GGA-PBEsol predicts that randomly placed Ti atoms on Ni sites in NiSi [Pnma] (12.0 per 100 lattice sites, or 24% of the Ni sites) (remark: the lattice partly rebuilt itself on relaxing; a cell changed shape, which a film might not allow) has a typical spacing from one titanium atom to the closest other titanium atom of 2.85 Å, a typical nearest-neighbor distance from Ti to Ni of 2.68 Å, a typical nearest-neighbor distance from Ti to Si of 2.48 Å, a typical spacing from one nickel atom to the closest other nickel atom of 2.62 Å, a typical nearest-neighbor distance from Ni to Si of 2.28 Å and a typical spacing from one silicon atom to the closest other silicon atom of 2.55 Å. GGA-PBEsol gives Ti randomly substituted for Al in Ru-Al compound RuAl [#221] (2.8 per 100 lattice sites, or 6% of the Al sites) a typical spacing from one titanium atom to the closest other titanium atom of 4.68 Å, a typical nearest-neighbor distance from Ti to Al of 2.96 Å, a typical nearest-neighbor distance from Ti to Ru of 2.60 Å, a typical spacing from one aluminum atom to the closest other aluminum atom of 2.97 Å, a typical nearest-neighbor distance from Al to Ru of 2.58 Å and a typical spacing from one ruthenium atom to the closest other ruthenium atom of 2.96 Å.